molybdenum (#229), free-standing [111] nanowire (d = 2.11 nm), 61-atom repeat unit by r²SCAN → fraction of bulk bonds broken in the ideal cut (bond cutoff 3.28 Å) 13 %, ratio of undercoordinated to total atoms N<sub>uc</sub>/N<sub>tot</sub> for the ideal bulk truncation 39 %
β-silicon nitride, C interstitial, net spin moment: 1 μB for charge +1, 2 μB for charge 0, metastable defect configuration for charge 0 by DD-r2SCAN → ΔQ in the one-dimensional configuration coordinate diagram (+1/0) 3.62 amu^½ Å, maximum displacement of any atom between the q = +1 and q = 0 geometries 0.60 Å
cobalt disilicide, open ledge with line direction [11-2] on the (111)-oriented surface, fluorite structure, unreconstructed, terrace ending in a whole Si-Co-Si layer, one layer high, from the vicinal (375) surface with terraces 9.4 Å wide, third lowest-energy edge termination in PBEsol at midway chemical potentials, whose least coordinated atom is Co with 4 neighbours, with 1 fewer Si atom per period than the crystal and its terraces would have, mean over the Si atoms with 6 neighbours within 2.76 Å by GGA-PBEsol → atomic shift from the bulk-truncated position perpendicular to the vicinal plane (positive toward the vacuum) -0.15 Å, average bond length change relative to bulk -2.4 %
amorphous In-Zn oxide (In:Zn = 1:1), O atom (bonded to 4 In at 2.16 to 2.35 Å), defect-free, quenched sample 4 by r²SCAN (remark: such values missed their lab check; a learned potential made the glass) → C_Q (e²qQ/h) of ¹⁷O 1.82 MHz, quadrupolar asymmetry 0.48
silicon, In substitutional, charge 0, spin 1/2, about Cs symmetry, nucleus: Si with 3 Si at 2.33 Å and 1 In at 2.60 Å, with the most spin by HSE (remark: the cell is far too small for this state; the isotropic part lacks core polarization) → ²⁹Si A-tensor principal component of least magnitude -3.91 MHz, intermediate-magnitude principal value of the ²⁹Si hyperfine tensor -4.05 MHz, ²⁹Si A-tensor eigenvalue of greatest magnitude -67.2 MHz
GaN (wurtzite), Mg content 4.17% and Si content 4.17% of cation sites, 0 GPa, Ga<sub>44</sub>Mg<sub>2</sub>Si<sub>2</sub>N<sub>48</sub> quasirandom supercell, single configuration, one polar domain by r2SCAN+rVV10 (remark: not checked against measurements) → 33 component of the piezoelectric stress tensor e 0.82 C/m², 31 component of the piezoelectric stress tensor e -0.45 C/m², 15 component of the piezoelectric stress tensor e -0.32 C/m², effective thin-film piezoelectric coefficient e<sub>31</sub>,f -0.65 C/m²
O impurity on an interstitial site at the 35.4° Σ27 (1 -4 1)/(-11 -4 5) asymmetric boundary in bcc W, rank 2 among 88 sites, lowest MLIP energy first, solute density 0.78 nm⁻² by r²SCAN (remark: not checked against measurements; the solute changed the boundary's structure) → binding energy relative to the solute's most stable bulk W site, negative when bound -3.39 eV
B-Ta2O5 (C2/c), Re on Ta's site by HSE (remark: spin-orbit coupling matters here, and is left out; less sure for a partly filled d or f shell; the host's gap is unsure) → (+/2+) double donor level above the valence band 2.44 eV, (+/2+) double donor level below the conduction band 2.32 eV, (2−/−) double acceptor level above the valence band 4.34 eV, (2−/−) double acceptor level below the conduction band 0.42 eV
[Co(OH)(H<sub>2</sub>O)<sub>5</sub>]2+ = [Co(OH)<sub>2</sub>(H<sub>2</sub>O)<sub>4</sub>]+ + H+ (aqueous) by LC-ωPBE-D3(BJ)/SMD//B3LYP-D4 with no outer waters and a literature proton hydration energy (remark: the same calculation in ωB97M-V/SMD missed its lab check; the method's mean absolute error on like measurements is 4.1 log units) → −log K<sub>a</sub> at 25 °C 1.5
3-layer stack of InSe in AbbA BaaB AbbA stacking, site letters run upward through the stack, cations lowercase and anions uppercase by rev-vdW-DF2 (remark: not checked against measurements) → lattice constant set equal to that of the freestanding monolayer 4.035 Å, E<sub>b</sub> per interface 15.51 meV Å⁻², Δφ (electrostatic potential in vacuum, above minus below) 0.0 mV, perpendicular 2D polarization P<sub>⊥</sub> (positive from bottom to top) 0.000 pC/m
H_i in a-In-Zn-O (In:Zn = 1:5) by HSE06 (relaxed in HSE06) (remark: a learned potential made the glass; not checked against measurements; the RPA puts such levels lower in energy; some of its traps are shallow in r2SCAN, and may ionise in a larger cell) → spread (σ) between samples of the ε(+1/-1) level, each charge at its own most stable site 0.24 eV
gas-phase reaction AsH2(OEt) → AsH3 + MeCHO by PBE0-D3(BJ) → magnitude of the imaginary frequency at the transition state 1088 cm^-1, R<sub>TS</sub>(C-H) for bond breaking 1.278 Å, R<sub>TS</sub>(As-O) for bond breaking 2.138 Å, transition-state As-H bond length (bond being formed) 1.747 Å
C<sub>6</sub>H<sub>6</sub> on the (10-11) surface of ruthenium by detailed balance with unit sticking on r2SCAN+rVV10//rev-vdW-DF2 (remark: the same calculation in rev-vdW-DF2 missed its lab check on binding energies) → desorption rate constant at 200 °C, log10(k/s⁻¹) -15.8, desorption rate constant at 300 °C, log10(k/s⁻¹) -10.0, desorption rate constant at 400 °C, log10(k/s⁻¹) -6.0
InGaZnO<sub>4</sub> in the amorphous state, O atom (neighbours Ga at 1.95 Å (which has 4 O), In at 2.12 Å (4 O), In at 2.18 Å (5 O), In at 2.41 Å (4 O); 2.93 Å from the defect) at an O vacancy (charge +1; the missing O was bonded to 2 In and 1 Ga; nearest metals In at 2.1 Å, In at 2.2 Å, Ga at 3.0 Å, In at 3.2 Å and Ga at 3.5 Å) by HSE06 on r2SCAN geometries (remark: a learned potential made the glass; it may ionize in a larger cell; this form is never the stable one in HSE06) → N<sub>s</sub>↑ − N<sub>s</sub>↓ in the atom's PAW sphere 0.017 electrons, n<sub>p</sub>↑ − n<sub>p</sub>↓ within the atomic PAW sphere 0.069 electrons
bcc Mo(110) / D023 Al3Zr(114) junction, listed bottom to top, common cell with 16:2 surface unit cells, peak strain 1.9%, successive crystals' close-packed directions rotated 15° by r²SCAN (remark: an idealized interface) → interplanar distance across the Mo/Al<sub>3</sub>Zr interface (Mo lower, Al<sub>3</sub>Zr upper) 2.22 Å, shortest Mo–Al bond across the interface of lower Mo and upper Al<sub>3</sub>Zr 2.55 Å, shortest Mo–Zr bond across the interface of lower Mo and upper Al<sub>3</sub>Zr 2.84 Å
GeSi<sub>3</sub> (#115), Pt substitutional on Si, ordered alloy, 1c site with 4 Si nearest neighbors at an average distance of 2.36 Å by DD-RSH-CAM (remark: this method missed its lab check on levels) → zero-phonon energy for electron capture at a centre of charge +1 0.68 eV
Ta(C<sub>2</sub>H<sub>5</sub>)I<sub>4</sub>* → TaI<sub>4</sub>* + C<sub>2</sub>H<sub>5</sub>* on Al-terminated Al<sub>3</sub>Ta(110) by optB88-vdW//rev-vdW-DF2 (remark: this method puts whole depositions too far uphill) → reaction energy for separately adsorbed reactants and products -1.08 eV
the gas-phase dissociative ionization e⁻ + Nb(NtBu)H3 → Nb(NtBu)H2 + H⁺ + 2 e⁻ by CCSD(T)//ωB97X-D3(BJ) (remark: not checked against measurements; some of this molecule's thresholds have a large triples correction) → thermochemical threshold at 0 K 16.68 eV
isolated slab with 5 metal-atom layers built from bulk P21/c ZrO<sub>2</sub> in the (100) orientation, pristine surface by r2SCAN+rVV10 (remark: not checked against measurements) → surface energy per unit area (mean of both faces) 2.18 J m-2, energy difference E − E<sub>m</sub> (m: bulk monoclinic P21/c phase) 752.5 meV per cation, magnitude of the vacuum-level offset between the two faces 0.27 eV
Ir(CF<sub>3</sub>C(O)CC(CF<sub>3</sub>)O)(CO)<sub>2</sub>* → Ir(CO)<sub>2</sub>* + CF<sub>3</sub>C(O)CC(CF<sub>3</sub>)O* on Ir(111) by RPBE//rev-vdW-DF2 (remark: this method puts whole depositions too far uphill) → reaction energy for separately adsorbed reactants and products -0.37 eV
clean, distorted cubic TaN(100) surface, surface Ta atom (bonded to 5 N, and to F of the adsorbate; 0.7 Å below the adsorbate-free surface's top heavy atom; one of 4 alike) beside reacted octafluorocyclobutane (split into C4F6 (on Ta) and 2 × F (on Ta)), at a coverage of 0.65/nm² by PBEsol ΔSCF on r2SCAN+rVV10 geometries (remark: its lab check passed, but had no case like this; the thin slab distorts; the surface is metastable, as it has a lower form; the slab is probably too thin, so it may be 0.4 eV off; other products may be lower) → tantalum 4f7/2 core-electron binding energy shift (ΔCEBE) from the same level in the substrate 0.01 eV
free-standing (0001) film of 8 cation layers cut from layered hexagonal (P63/mmc) GaN, indices based on a 3.3 × 3.3 × 4.7 Å unit cell, bare surfaces by r2SCAN+rVV10 (remark: not checked against measurements) → surface excess stress parallel to the cell edge of length 3.31 Å (positive values indicate tension) 2.11 N/m, surface stress in the in-plane direction orthogonal to the 3.31 Å edge of the surface cell (positive values tensile) 2.11 N/m, absolute off-diagonal component of the surface stress tensor, with one axis along the 3.31 Å cell edge 0.02 N/m
amorphous In-Ga-Zn-O (In:Ga:Zn = 2:2:1), Ga atom (bonded to 5 O; 3.43 Å from the defect) at interstitial H (charge -1; as H on metal; nearest metals Zn at 1.6 Å, In at 2.3 Å, In at 2.6 Å, Ga at 3.4 Å and In at 3.6 Å) by LAK on r2SCAN geometries (remark: such values missed their lab check; a learned potential made the glass; usually not the lowest form at this charge) → gallium-71 quadrupolar coupling C_Q 19.8 MHz
bond-breaking step that turns adsorbed CH<sub>2</sub>NH<sub>2</sub> into adsorbed CH<sub>2</sub>NH plus hydrogen adatom on Al/Rh-terminated RhAl(110) by optB88-vdW//rev-vdW-DF2 (remark: the same calculation in rev-vdW-DF2 missed its lab check) → transition-state energy relative to the adsorbed reactant 1.01 eV
aqueous [Sr(C2H4O7P2)(H2O)5]²⁻, distorted square antiprismatic, singlet, ligand bound by 1 alcohol OH and 2 phosphoryl O, protonated at coordinated alcohol O; ligand, in any protonation state: 1-hydroxyethane-1,1-diphosphonate by B3LYP-D4/C-PCM with no outer waters → d(O–H) of the most positively charged hydrogen 0.970 Å, zero-point energy (ZPE) 531.4 kJ/mol, CN of Sr 8
clean TiN(100) surface, reaction MoCl5 → MoCl4* + Cl* at a full inhibitor layer of methanethiol (bound by MeSH → CH3S* + ½ H2; 6.2 per nm²), A = 1.78 nm² per cell by rev-vdW-DF2//r2SCAN+rVV10 (remark: not checked against measurements; other bonds change too) → E(adsorbed products) − E(separated reactants) -1.98 eV
InAl7N8 (Cm), Be on Al's site, an ordered alloy, on the 4b site with 4 N neighbours at a mean 1.89 Å, with chemical potentials relative to the elements of -1.89 eV for Be and -3.06 eV for Al by r2SCAN with HSE06 band edges + a polaron self-interaction correction (remark: not checked against measurements) → defect formation energy ΔH<sub>D</sub>,q (q = 0, E<sub>F</sub> = E<sub>V</sub>) 2.04 eV
Rh (Fm-3m), free-standing 0.19 nm thick (100) film, 1 atomic layer, 300 K, current along [011] by RPBE on rescaled r2SCAN geometries (remark: not checked against measurements) → ballistic-limit G/W (chemical potential shift Δμ = -0.2 eV) 6.93 G₀/nm, ballistic-limit G/W (chemical potential shift Δμ = -0.1 eV) 6.71 G₀/nm, ballistic-limit G/W (chemical potential shift Δμ = +0.1 eV) 6.15 G₀/nm, ballistic-limit G/W (chemical potential shift Δμ = +0.2 eV) 5.90 G₀/nm
bare (010) surface plane of NiSi (Pnma indexing, shortest cell edge along b), aniline adsorbed, A = 1.13 nm² per cell by rev-vdW-DF2//r2SCAN+rVV10 (remark: not checked against measurements; the slab has a lower form) → molecular E<sub>ads</sub>, negative for exothermic adsorption -1.93 eV
anatase cell of 8 TiO<sub>2</sub> units with 1 of its titanium atoms replaced by silicon, (101)-oriented film under -2% biaxial strain, space group Cm by r2SCAN+rVV10 (remark: not checked against measurements) → energy cost of straining the stress-free cell 23.6 meV per formula unit, in-plane stress (σ<sub>xx</sub> + σ<sub>yy</sub>)/2 (tensile positive) -5.6 GPa
gaseous Hf(cyclo[NSiH2NHSiH2])(N(CH3)2)3 by ωB97X-D3(BJ) → dipole moment 0.73 D
gaseous IrI3, name: iridium triiodide by ωB97M-V//ωB97X-D3(BJ) (remark: a ground state's spin is unsure) → Ir(5d) character of the attached electron's orbital at the anion's equilibrium geometry 77 %, I(5p) character of the attached electron's orbital at the anion's equilibrium geometry 22 %, root-mean-square (RMS) radius of the orbital occupied by the extra electron in the geometry-optimized anion 1.7 Å